Calculations on aluminum incorporated on the gallium sublattice (Al_{Ga}) in Ti4GaSn (P-6m2) (1/6 substitution) with r²SCAN yield a substitutional energy of 0.25 eV.

With PBEsol, we obtain for Na substituting for Al in Pt3Al (P4/mbm) (1 in 8) a substitutional energy of 2.94 eV.

With optB88-vdW, we obtain for selenium incorporated on the sulfur sublattice (Se_{S}) in 1T-TiS2 (1/18 substitution) (remark: doubtful: it includes the strain energy of another functional's geometry) a substitutional energy of 0.54 eV.

Calculations on lead incorporated on the aluminum sublattice (Pb_{Al}) (next to 3 Ag, 6 Al and 3 Cu) in Ag2CuAl4 (R3m) (1/16 substitution) with PBEsol yield a substitutional energy of 1.21 eV.

With mBEEF, we obtain for Ca substituting for Y (site 1 of 2) in LaY2Sc3O9 (P1) (1 in 4) (remark: doubtful: it includes the strain energy of another functional's geometry) a substitutional energy of 3.77 eV.

With rVV10, we obtain for aluminum incorporated on the selenium sublattice (Al_{Se}) (site 2 of 2) in SeO2 (Pmc2_1) (1/8 substitution) a substitutional energy of -3.56 eV.

With HSE06, we obtain for arsenic incorporated on the tin sublattice (As_{Sn}) (site 3 of 8) in ordered Sn0.5Ge0.4375Si0.0625 (P1) (1/16 substitution) (remark: doubtful: it includes the strain energy of another functional's geometry) a substitutional energy of 0.55 eV.

With vdW-DF3-opt1, we obtain for yttrium incorporated on the tungsten sublattice (Y_{W}) in δ-WN (1/18 substitution) (remark: doubtful: it includes the strain energy of another functional's geometry) a substitutional energy of -2.91 eV.